## a-InGaZnO4 model prepared by cooling at 270 K/ps, In atom (neighbours O at 2.16, 2.17, 2.18, 2.18 and 2.24 Å; nearest metal Ga at 2.87 Å; 2.14 Å from the defect) at an O vacancy (charge +1; the missing O was bonded to 3 In and 1 Ga; nearest metals In at 1.5 Å, In at 2.1 Å, In at 2.4 Å, Ga at 2.8 Å and In at 3.6 Å)
LAK on r2SCAN geometries results
remark: not checked against measurements; a learned potential made the glass; the isotropic part lacks core polarization; this form is never the stable one in HSE06
isotropic ¹¹⁵In HFCC: 2049 MHz
¹¹⁵In hyperfine coupling tensor principal component (smallest in magnitude): 1974 MHz
principal hyperfine parameter Aii of ¹¹⁵In (second largest in magnitude): 1982 MHz
¹¹⁵In HFCC (largest-magnitude principal component): 2191 MHz